First-principles data

At the LDA level, ReTa2NbTe8 (No. 156) (remark: doubtful) shows an electronic density of states near the Fermi level (within about 0.4 eV) of 0.729 states/eV per atom.
According to r²SCAN, NbMo3O8 (No. 10) has an electronic density of states near the Fermi level (within about 0.4 eV) of 0.250 states/eV per atom, a spin polarization near E_F of 84.86 % and a maximum atom-resolved spin moment of 1.296 μB.
At the LDA level, HfNbV2Se8 (P2/m) (remark: doubtful: the cells may differ in a second way, such as a distortion that only some of them made, so their differences needn't come from the stated change) shows an electronic density of states near the Fermi level (within about 0.4 eV) of 0.628 states/eV per atom, a spin polarization near E_F of 23.42 % and a maximum atom-resolved spin moment of 0.832 μB.
According to PBEsol, FeSr2O3Cl (No. 129) (no spin) (remark: doubtful) has an electronic density of states near the Fermi level (within about 0.4 eV) of 0.631 states/eV per atom and an E − E_FM (reference started ferromagnetic) of 677.0 meV per Fe atom.
According to revPBE, AlRu8W3 (No. 160) has an electronic density of states near the Fermi level (within about 0.4 eV) of 1.167 states/eV per atom.
At the WC level, AlSb (aluminum antimonide) (No. 71) shows an electronic density of states near the Fermi level (within about 0.4 eV) of 0.352 states/eV per atom and an energy difference ΔE vs. the rock salt (B1) structure of 14.24 meV/atom.
At the PBEsol level, Al3Ag2Y (No. 191) (on the lattice of YNi2Al3) shows an electronic density of states near the Fermi level (within about 0.4 eV) of 0.363 states/eV per atom.
At the r²SCAN level, Mo6WC7 (No. 187) (-1.6% biaxial strain in the (11-20) plane) shows an electronic density of states near the Fermi level (within about 0.4 eV) of 0.197 states/eV per atom, a strain energy of 14.00 meV/atom and a mean in-plane stress (negative in compression) of -13.78 GPa.
According to PBEsol, AlCrTiC (No. 156) (+3% uniaxial strain along [0001]) has an electronic density of states near the Fermi level (within about 0.4 eV) of 0.634 states/eV per atom, a strain energy of 9.064 meV/atom and a uniaxial normal stress (compression negative) of 7.872 GPa.
At the PBE level, Mo5WN6 (No. 164) (+2.25% shear strain between [0001] and [11-20]) shows an electronic density of states near the Fermi level (within about 0.4 eV) of 0.486 states/eV per atom, a strain energy of 4.306 meV/atom and a shear stress τ of 5.990 GPa.
According to TPSS, Ti2ZrN3 (No. 12) (+1.2% biaxial strain in the (010) plane) has an electronic density of states near the Fermi level (within about 0.4 eV) of 0.407 states/eV per atom.
According to PBEsol, MoW2Nb (No. 6) has an electronic density of states near the Fermi level (within about 0.4 eV) of 0.446 states/eV per atom and an energy relative to the P2/m ordering of 0.712 meV/atom.
At the PBE level, Si2CGe (No. 156) (+1.5% shear strain between [11-20] and [1-100]) shows an electronic density of states near the Fermi level (within about 0.4 eV) of 0.189 states/eV per atom, a strain energy of 0.379 meV/atom and a shear stress τ of 0.621 GPa.
At the PBE level, Na5In3O4 (No. 12) (on the lattice of In3Ag5O4) shows an electronic density of states near the Fermi level (within about 0.4 eV) of 0.315 states/eV per atom.
At the PBEsol level, Co8GeSi3 (Imm2) (at 4 GPa) shows an electronic density of states near the Fermi level (within about 0.4 eV) of 1.056 states/eV per atom.
At the LDA level, ZrSi (zirconium monosilicide) (No. 221) shows an electronic density of states near the Fermi level (within about 0.4 eV) of 1.228 states/eV per atom.
According to optB88-vdW, NaCl-type mercury telluride (started as P3121) (remark: doubtful: the cell's symmetry or starting geometry may have kept it from a lower structure) has an electronic density of states near the Fermi level (within about 0.4 eV) of 0.516 states/eV per atom.
According to r²SCAN, PdAu (R-3m) (remark: doubtful) has an electronic density of states near the Fermi level (within about 0.4 eV) of 0.598 states/eV per atom.
According to PW91, CuMn5Se6 (No. 148) (remark: not the ground state) has an electronic density of states near the Fermi level (within about 0.4 eV) of 0.634 states/eV per atom, a spin polarization near E_F of 11.85 % and a maximum atom-resolved spin moment of 4.021 μB.
At the SCAN level, Al5V2 (No. 127) (+1% uniaxial strain along [100]) shows an electronic density of states near the Fermi level (within about 0.4 eV) of 0.549 states/eV per atom.
At the PBEsol level, W3ZrHf4C8 (No. 8) (+2.4% biaxial strain in the (001) plane) shows an electronic density of states near the Fermi level (within about 0.4 eV) of 0.273 states/eV per atom and a mean in-plane stress (negative in compression) of 13.52 GPa.
At the PBE level, MoNbN2 (No. 156) (on the lattice of HfMoN2) shows an electronic density of states near the Fermi level (within about 0.4 eV) of 0.421 states/eV per atom.
According to r²SCAN, VNb2N3 (No. 12) has an electronic density of states near the Fermi level (within about 0.4 eV) of 0.468 states/eV per atom.
At the PBE level, NbZrCN (No. 99) (P4mm order with 17% unlike pairs) shows an electronic density of states near the Fermi level (within about 0.4 eV) of 0.382 states/eV per atom.
At the WC level, GeSiCSn (No. 156) shows an electronic density of states near the Fermi level (within about 0.4 eV) of 0.169 states/eV per atom.
At the r2SCAN+rVV10 level, Ta2HfC3 (No. 63) (remark: doubtful) shows an electronic density of states near the Fermi level (within about 0.4 eV) of 0.265 states/eV per atom.
According to PBEsol, HfZr2NbS8 (Pmm2) has an electronic density of states near the Fermi level (within about 0.4 eV) of 0.225 states/eV per atom.
At the RPBE level, Cu7Ag2NiPt2 (No. 25) shows an electronic density of states near the Fermi level (within about 0.4 eV) of 0.452 states/eV per atom.
At the PBEsol level, Pb6GaAlZr10 (No. 162) (on the lattice of Zr10AlGaSn6) shows an electronic density of states near the Fermi level (within about 0.4 eV) of 0.587 states/eV per atom.
At the LDA level, PtSSe (No. 2) shows an electronic density of states near the Fermi level (within about 0.4 eV) of 0.202 states/eV per atom.
According to r²SCAN, Ni6Pt2GeSi7 (No. 6) (at 15 GPa) has an electronic density of states near the Fermi level (within about 0.4 eV) of 0.248 states/eV per atom.
At the PBE level, TiIrSi (Pnma) (+3.6% uniaxial strain along [010], other dimensions held) shows an electronic density of states near the Fermi level (within about 0.4 eV) of 0.667 states/eV per atom.